Task: estimate the r2SCAN result for ordered AgIn0.5Al0.5O2 (P-3m1) (temperature: 300, carriers: electrons, doping: 19).
Answer: electron mobility μ_e at room temperature along the second-highest-mobility axis (AMSET) 136 cm2/V·s, POP share of the total electron scattering rate at room temperature (pure crystal) 88 %, electron POP scattering rate at room temperature (undoped crystal) 24.0 per ps, AMSET carrier mobility at an n-type doping level of 10¹⁹ cm⁻³ and T = 300 K 94 cm2/V·s, electrical conductivity at an electron concentration of 10¹⁹ cm⁻³ and 300 K (AMSET) 150 S/cm and (S²σ)_max along the best-performing axis (n-type, T = 300 K, AMSET) 5.9 μW/(cm K²)

Task: estimate the r2SCAN result for Nd2O2(O2) (C2/m) (temperature: 300, carriers: electrons, doping: 19).
Answer: electron mobility μ_e at room temperature along the second-highest-mobility axis (AMSET) 27 cm2/V·s, POP share of the total electron scattering rate at room temperature (pure crystal) 98 %, electron POP scattering rate at room temperature (undoped crystal) 77.0 per ps, AMSET carrier mobility at an n-type doping level of 10¹⁹ cm⁻³ and T = 300 K 25 cm2/V·s, electrical conductivity at an electron concentration of 10¹⁹ cm⁻³ and 300 K (AMSET) 41 S/cm and (S²σ)_max along the best-performing axis (n-type, T = 300 K, AMSET) 24.4 μW/(cm K²)

Q: What does r2SCAN give for Zn2Ge2AsP3 (C2) (temperature: 300, carriers: electrons, doping: 19)?
A: The electron mobility μ_e at room temperature along the second-highest-mobility axis (AMSET) is 672 cm2/V·s, the POP share of the total electron scattering rate at room temperature (pure crystal) is 79 %, the electron POP scattering rate at room temperature (undoped crystal) is 5.8 per ps, the AMSET carrier mobility at an n-type doping level of 10¹⁹ cm⁻³ and T = 300 K is 232 cm2/V·s, the electrical conductivity at an electron concentration of 10¹⁹ cm⁻³ and 300 K (AMSET) is 371 S/cm and the (S²σ)_max along the best-performing axis (n-type, T = 300 K, AMSET) is 59.2 μW/(cm K²).

Q: What does r2SCAN give for MgGa2SiN4 (Pmn21) (temperature: 300, carriers: electrons, doping: 19)?
A: The electron mobility μ_e at room temperature along the second-highest-mobility axis (AMSET) is 620 cm2/V·s, the POP share of the total electron scattering rate at room temperature (pure crystal) is 72 %, the electron POP scattering rate at room temperature (undoped crystal) is 7.0 per ps, the AMSET carrier mobility at an n-type doping level of 10¹⁹ cm⁻³ and T = 300 K is 190 cm2/V·s, the electrical conductivity at an electron concentration of 10¹⁹ cm⁻³ and 300 K (AMSET) is 305 S/cm and the (S²σ)_max along the best-performing axis (n-type, T = 300 K, AMSET) is 5.9 μW/(cm K²).